Formula  Space group  Case  Functional  Result
hexagonal GaSc5N6  P-6m2  -  r2SCAN meta-GGA  V/N 13 Å³ per atom
monoclinic ordered Ge0.5Si2.5N4  Pm  biaxially strained by -1.5% in the (001) plane  GFN1-xTB (tight binding)  reciprocal of the direction-averaged inverse hole effective mass 1.893 mₑ; strain energy per atom 5.309 meV/atom; avg. in-plane stress (+ = tension) -4.957 GPa